[r2SCAN] CsSiS3 [P-1]: maximum distance from S to its first-shell neighbors = 2.398 Å
[r2SCAN] monoclinic Cu2GeS3 [Cc], +1% biaxial strain in the (010) plane: maximum distance from S to its first-shell neighbors = 2.370 Å, relative change in the (010) interplanar spacing = -0.702 %
[PBEsol] CsVS2 [C2/c], uniaxial strain ε = -2% along [010]: maximum distance from S to its first-shell neighbors = 2.223 Å, mean transverse normal strain = 0.509 %
[r²SCAN+D3(BJ)] InGaS2Se [Cmc21], -1.5% uniaxial strain along [010]: maximum distance from S to its first-shell neighbors = 2.711 Å, mean transverse normal strain = 0.187 %
[HSE06+D3] S [Cmme], at 1.5 GPa: maximum distance from S to its first-shell neighbors = 1.858 Å, relative volume variation = -12.96 %
[HSE06+D3] SiSSe [Ima2], under an applied pressure of 8 GPa: maximum distance from S to its first-shell neighbors = 2.108 Å, relative volume variation = -28.48 %
[rVV10] Ti2Pt2S3Se5 [Pm], +2.25% uniaxial strain along [001]: maximum distance from S to its first-shell neighbors = 2.453 Å, mean transverse normal strain = -0.316 %
[HSE06] ordered Cd0.75Hg0.25S0.25Te0.75 [Pm], under an applied pressure of 3 GPa: maximum distance from S to its first-shell neighbors = 2.575 Å, relative volume variation = -5.898 %
[r2SCAN] Mg2OS [Pmmn]: maximum distance from S to its first-shell neighbors = 2.806 Å
[r2SCAN] enargite-type copper thiophosphate: maximum distance from S to its first-shell neighbors = 2.323 Å
[r²SCAN+rVV10] PtSnSeS2 [C2/m], -2.25% isotropic strain within the (010) plane: maximum distance from S to its first-shell neighbors = 2.430 Å, relative change in the (010) interplanar spacing = 0.614 %
[r2SCAN] enargite (Cu3AsS4), +0.5% isotropic strain within the (100) plane: maximum distance from S to its first-shell neighbors = 2.306 Å, relative change in the (100) interplanar spacing = -0.398 %